boron adatom on boron-precovered rhodium (211) (11.2 × 10¹⁴ preadsorbed atoms/cm²), 1.78 nm² cell by RPBE//rev-vdW-DF2 (remark: the same calculation in rev-vdW-DF2 missed its lab check on clean surfaces) -> formation energy referenced to gas-phase BH₃ and H₂ -1.05 eV
CF3 adsorbed on Ir(100) by optB88-vdW//rev-vdW-DF2 (remark: the same calculation in rev-vdW-DF2 missed its lab check) -> E_form (ref. HF(g), CH₄(g), H₂(g)) 1.82 eV